{"formula": "PtNi4", "sg": "R-3m", "case": "-1% biaxial strain in the (0001) plane", "xc": "PET-OMat-S (machine-learned potential)", "energy relative to the unstrained structure [meV atom⁻¹]": 3.374, "avg. in-plane stress (+ = tension) [GPa]": -4.602}
{"formula": "trigonal ZrHf₂SSe₅", "sg": "No. 156", "case": "+0.5% uniaxial strain along [0001]", "xc": "r2SCAN+rVV10", "energy relative to the unstrained structure [meV atom⁻¹]": 0.067, "applied uniaxial stress (σ > 0 for tension) [GPa]": 0.171}
{"formula": "m-zirconium dioxide", "case": "+1.2% uniaxial strain along [100]", "xc": "GGA-PBEsol", "energy relative to the unstrained structure [meV atom⁻¹]": 0.971, "applied uniaxial stress (σ > 0 for tension) [GPa]": 2.521}
{"formula": "trigonal AuCuSn₂", "sg": "No. 156", "case": "+1% uniaxial strain along [0001]", "xc": "r2SCAN meta-GGA", "remark": "doubtful", "energy relative to the unstrained structure [meV atom⁻¹]": 0.915}
{"formula": "trigonal InAl₂As₃", "sg": "No. 156", "case": "+0.8% uniaxial strain along [0001]", "xc": "GGA-PBEsol", "energy relative to the unstrained structure [meV atom⁻¹]": 0.540, "applied uniaxial stress (σ > 0 for tension) [GPa]": 0.894}
{"formula": "trigonal Ta₅VC₆", "sg": "No. 164", "case": "+1.5% uniaxial strain along [11-20]", "xc": "PET-OMat-S (machine-learned potential)", "energy relative to the unstrained structure [meV atom⁻¹]": 3.138, "applied uniaxial stress (σ > 0 for tension) [GPa]": 6.090}
{"formula": "tetragonal WCu", "sg": "No. 129", "case": "+1.6% biaxial strain in the (100) plane, other dimensions held", "xc": "PET-MAD-S 1.6 (machine-learned potential)", "energy relative to the unstrained structure [meV atom⁻¹]": 9.762, "avg. in-plane stress (+ = tension) [GPa]": 6.646}
{"formula": "rhombohedral Al₂PBi", "sg": "No. 166", "case": "+2.4% biaxial strain in the (0001) plane, other dimensions held", "xc": "GGA-PBE", "remark": "doubtful: it includes the strain energy of another functional's geometry", "energy relative to the unstrained structure [meV atom⁻¹]": -2.079}
{"formula": "tetragonal B₂AsSb", "sg": "No. 115", "case": "-1% biaxial strain in the (001) plane", "xc": "GGA-PBE", "energy relative to the unstrained structure [meV atom⁻¹]": 2.698, "avg. in-plane stress (+ = tension) [GPa]": -2.513}
{"formula": "trigonal Ga₂Al₄PAs₅", "sg": "No. 156", "case": "+1.2% shear strain between [0001] and [1-100]", "xc": "GGA-PBEsol", "energy relative to the unstrained structure [meV atom⁻¹]": 0.330, "τ [GPa]": 0.394}
{"formula": "BaPb3", "sg": "R-3m", "case": "-1.5% biaxial strain in the (0001) plane", "xc": "GGA-PBEsol", "remark": "doubtful", "energy relative to the unstrained structure [meV atom⁻¹]": 3.048}
{"formula": "orthorhombic ordered Mg₀.₅Zn₀.₅O", "sg": "No. 26", "case": "+1.6% uniaxial strain along [100]", "xc": "rigid-ion Morse (force field)", "energy relative to the unstrained structure [meV atom⁻¹]": 0.801, "applied uniaxial stress (σ > 0 for tension) [GPa]": 1.343}
{"formula": "Co2Pd", "sg": "P-3m1", "case": "+0.75% uniaxial strain along [0001]", "xc": "PET-OMat-S (machine-learned potential)", "energy relative to the unstrained structure [meV atom⁻¹]": 0.650, "applied uniaxial stress (σ > 0 for tension) [GPa]": 2.181}
{"formula": "rhombohedral ordered Mg₀.₈Zn₀.₂O", "sg": "No. 166", "case": "-1.5% uniaxial strain along [0001], other dimensions held", "xc": "GGA-PBEsol", "energy relative to the unstrained structure [meV atom⁻¹]": 2.469, "applied uniaxial stress (σ > 0 for tension) [GPa]": -5.207}
{"formula": "monoclinic KO3Cl", "sg": "P21/m", "case": "+0.75% shear strain between [100] and [010]", "xc": "GGA-PBEsol", "energy relative to the unstrained structure [meV atom⁻¹]": 0.044, "τ [GPa]": 0.111}
{"formula": "cubic HfNiSi", "sg": "No. 216", "case": "+2.25% uniaxial strain along [001], other dimensions held", "xc": "RPBE", "energy relative to the unstrained structure [meV atom⁻¹]": 6.260, "applied uniaxial stress (σ > 0 for tension) [GPa]": 5.274}
{"formula": "trigonal TiSi₅C₆", "sg": "No. 156", "case": "+1% uniaxial strain along [11-20], other dimensions held", "xc": "PET-OMat-S (machine-learned potential)", "energy relative to the unstrained structure [meV atom⁻¹]": 1.385, "applied uniaxial stress (σ > 0 for tension) [GPa]": 4.015}
{"formula": "tetragonal ordered Cd₀.₅Zn₀.₅S", "sg": "No. 115", "case": "+2.25% biaxial strain in the (001) plane", "xc": "MACE-MPA-0 (machine-learned potential)", "energy relative to the unstrained structure [meV atom⁻¹]": 4.403, "avg. in-plane stress (+ = tension) [GPa]": 1.330}
{"formula": "wurtzite zinc selenide", "sg": "No. 186", "case": "+2.4% biaxial strain in the (10-10) plane", "xc": "Stillinger-Weber (force field)", "energy relative to the unstrained structure [meV atom⁻¹]": 8.850, "avg. in-plane stress (+ = tension) [GPa]": 2.644}
{"formula": "monoclinic ordered Ge₀.₂₅Si₀.₇₅O₂", "sg": "No. 10", "case": "-2% biaxial strain in the (010) plane", "xc": "CHGNet 0.3.0 (machine-learned potential)", "energy relative to the unstrained structure [meV atom⁻¹]": 8.615, "avg. in-plane stress (+ = tension) [GPa]": -8.700}
{"formula": "ε-bismuth(III) oxide", "case": "+1% biaxial strain in the (100) plane", "xc": "r2SCAN meta-GGA", "energy relative to the unstrained structure [meV atom⁻¹]": 0.937, "avg. in-plane stress (+ = tension) [GPa]": 0.933}
{"formula": "molybdenum diselenide (MoSe₂)", "case": "2D slab, -1% biaxial strain in its plane", "xc": "Stillinger-Weber (force field)", "energy relative to the unstrained structure [meV atom⁻¹]": 2.736, "mean in-plane stress (σxx + σyy)/2 (negative in compression) [N/m]": -1.415}
{"formula": "orthorhombic aluminum oxide (Al₂O₃)", "sg": "No. 33", "case": "+2.4% biaxial strain in the (010) plane", "xc": "rigid-ion Morse (force field)", "energy relative to the unstrained structure [meV atom⁻¹]": 12.65, "avg. in-plane stress (+ = tension) [GPa]": 9.532}
{"formula": "rhombohedral ordered GaP₀.₂As₀.₈", "sg": "No. 160", "case": "+1.5% biaxial strain in the (0001) plane, other dimensions held", "xc": "GFN1-xTB (tight binding)", "energy relative to the unstrained structure [meV atom⁻¹]": 4.463, "avg. in-plane stress (+ = tension) [GPa]": 1.960}
{"formula": "rocksalt strontium telluride", "case": "+1.6% biaxial strain in the (001) plane", "xc": "MACE-MPA-0 (machine-learned potential)", "energy relative to the unstrained structure [meV atom⁻¹]": 5.028, "avg. in-plane stress (+ = tension) [GPa]": 1.275}
{"formula": "monoclinic Y₂GeSiO₇", "sg": "No. 8", "case": "-1% uniaxial strain along [001]", "xc": "SevenNet-l3i5+D3(BJ) (machine-learned potential)", "energy relative to the unstrained structure [meV atom⁻¹]": 0.431, "applied uniaxial stress (σ > 0 for tension) [GPa]": -1.019}
{"formula": "monoclinic ordered In₀.₅Ga₀.₅N", "sg": "No. 8", "case": "-3% uniaxial strain along [001]", "xc": "GFN1-xTB (tight binding)", "energy relative to the unstrained structure [meV atom⁻¹]": 4.527, "applied uniaxial stress (σ > 0 for tension) [GPa]": -3.087}
{"formula": "monoclinic SbGaSe₂Te", "sg": "No. 12", "case": "+1% biaxial strain in the (100) plane", "xc": "r2SCAN+D3(BJ)", "remark": "doubtful", "energy relative to the unstrained structure [meV atom⁻¹]": 1.253}
{"formula": "rhombohedral ordered In₀.₇₅Al₀.₂₅Sb", "sg": "No. 160", "case": "+1.5% biaxial strain in the (0001) plane", "xc": "GGA-PBEsol", "energy relative to the unstrained structure [meV atom⁻¹]": 4.217, "avg. in-plane stress (+ = tension) [GPa]": 1.325}
{"formula": "orthorhombic Ti₃MoSi₄", "sg": "No. 47", "case": "-2.25% biaxial strain in the (010) plane", "xc": "DFT-LDA", "remark": "doubtful", "energy relative to the unstrained structure [meV atom⁻¹]": 14.57}
{"formula": "hexagonal ordered CuIn₀.₅Al₀.₅O₂", "sg": "No. 187", "case": "+2% uniaxial strain along [0001], other dimensions held", "xc": "PET-OMat-S (machine-learned potential)", "energy relative to the unstrained structure [meV atom⁻¹]": 6.093, "applied uniaxial stress (σ > 0 for tension) [GPa]": 7.788}
{"formula": "D1a MoNi₄", "case": "+1.5% biaxial strain in the (001) plane", "xc": "PET-OMat-S (machine-learned potential)", "energy relative to the unstrained structure [meV atom⁻¹]": 3.712, "avg. in-plane stress (+ = tension) [GPa]": 3.327}